DFT results

compound; symmetry; system; functional; remark; result
In3Te (001) surface; Pnma, No. 62; 9.7 Å thick; r2SCAN meta-GGA; doubtful: it includes the strain energy of another functional's geometry; γ_surf 0.3 J/m^2
Mg2La8Ag4ZnCu; P2/m, No. 10; -; r2SCAN meta-GGA; -; E_form -0.2 eV/atom
NdTe3; Cmcm, No. 63; atomically thin sheet, 1L; HSE06+D3(BJ); doubtful: this k-mesh is coarse for a metal; E_vac − EF 5.2 eV
RuIr2Co2; -; (0001) film, about 10 Å thick (on the ordered crystal's own axes); BEEF-vdW; doubtful; E_vac − EF 5.7 eV
CoPt4Cu5 (100) surface; P-1, No. 2; 8.5 Å thick; vdW-DF-C09; doubtful: it includes the strain energy of another functional's geometry; γ_surf 2.5 J/m^2
RbGeVCl6 (11-20) surface; P312, No. 149; 13.0 Å thick; GGA-PBEsol; -; maximum atom-resolved spin moment 1.881 μB
Ti3Cu4Al2 (11-20) surface; P-3m1, No. 164; 6.4 Å thick; GGA-PBEsol; -; "D(E) averaged from about 0.2 eV below to about 0.2 eV above EF 0.803 states/eV per atom; DOS spin polarization near EF -2.51 %; maximum atom-resolved spin moment 0.626 μB"
Na3NpO4; Fmmm, No. 69; -; r2SCAN meta-GGA; -; maximum atom-resolved spin moment 2.280 μB
Ta3W5 (110) surface; P4/mmm, No. 123; 4.5 Å thick; GGA-PBEsol; -; γ_surf 3.3 J/m^2
Ba2CuZn; P63/mmc, No. 194; -; GGA-PBEsol; -; wavenumber of the lowest-lying optical phonon at the Brillouin zone centre (negative if imaginary) 14.30 cm-1
PbSn4SeTe4 (100) surface; I4/mmm, No. 139; 6.6 Å thick; GGA-PBEsol; -; E_vac − EF 4.3 eV
Sr6SSe3Te2; C2/m, No. 12; -; HSE06 hybrid DFT; -; "calculated density 4.472 g cm⁻³; average nearest-neighbor distance 3.131 Å; unit cell dimension a 19.67 Å; unit-cell parameter b 4.503 Å; c 9.043 Å; conventional unit cell angle β 103.3 °"
brownmillerite-type Ca2Al2O5; -; aluminum-site rhenium (4-fold site), 1 out of 8; HSE06 hybrid DFT; -; "calculated widest band gap in the vicinity of the Fermi level 1.999 eV; calculated HOMO-LUMO gap 1.999 eV; net spin magnetization integrated over the cell 2 μB"
TaMo3S4Te4; Pm, No. 6; tellurium-site bismuth (site 3 of 4), 1 out of 8; vdW-DF2; doubtful: it includes the strain energy of another functional's geometry; substitutional energy 1.1 eV
BaCuSnSb; Cmcm, No. 63; -; r2SCAN meta-GGA; -; D(E) averaged from about 0.2 eV below to about 0.2 eV above EF 0.356 states/eV per atom
MgPt2Ni; P4/mmm; neutral Mg vacancy, 32-atom cell; r2SCAN meta-GGA; -; "average nearest-neighbor outward relaxation at the defect site -0.057 Å; largest atomic shift in the host crystal 0.058 Å"
Pt3Se4Te2; R3, No. 146; tellurium-site sulfur (site 2 of 2), 1 out of 8; r²SCAN-L; doubtful: it includes the strain energy of another functional's geometry; substitutional energy 0.0 eV
Sb3AsS6; Pmc21; -; rVV10; -; "unit cell dimension a 3.851 Å; unit-cell parameter b 11.06 Å; c 11.64 Å; calculated density 4.239 g cm⁻³; average nearest-neighbor distance 2.496 Å; average layer spacing d_avg 5.820 Å"
SrAuBi; F-43m, No. 216; -; SevenNet-l3i5 (machine-learned potential); -; "GH 4.01 GPa; E_Hill 11.70 GPa; elastic stiffness coefficient c11 62.23 GPa; elastic stiffness coefficient c12 38.07 GPa; elastic stiffness coefficient c44 1.49 GPa; ν (Hill average) 0.458"
La2Rh2Au; Cmmm, No. 65; -; GGA-PBEsol; -; volume 22 Å³/atom
Cd5STe4; Cm, No. 8; neutral copper in an interstitial position, 30 atoms per supercell, pure elements as reference; GGA-PBEsol; -; formation energy E_f 1.5 eV
CrRh5 (10-10) surface; P-62m, No. 189; 16.0 Å thick; optB88-vdW; doubtful: it includes the strain energy of another functional's geometry; γ_surf 2.9 J/m^2
HfTaCN (11-20) surface; P3m1, No. 156; 6.2 Å thick; GGA-PBEsol; -; E_vac − EF 3.9 eV
MgZn6Se5Te2; R3m, No. 160; zinc-site gold (site 2 of 6), 1 out of 18; r2SCAN meta-GGA; -; "unit cell dimension a 4.110 Å; c 71.60 Å; mean dopant-site bond length (CN = 4) 2.678 Å; atomic volume change ΔΩ/Ω0 0.161 %"